DFT results

Compound & Space group & Case & Method & Strain energy E$_s$ [meV per atom] & Mean biaxial stress (tension positive) [GPa] \\
\hline
ordered Mg$_{0.5}$Zn$_{0.5}$O & Cm, No. 8 & (010) plane strained biaxially by -0.5% & rigid-ion Morse (force field) & 0.231 & -0.619 \\